First-principles data

Carbon substituting for boron in CaBSi (P6̄m2) (doped with 25% carbon) was studied in DFT-PBEsol, where its density of states within about 0.4 eV of the Fermi level equals 0.325 states/eV per atom.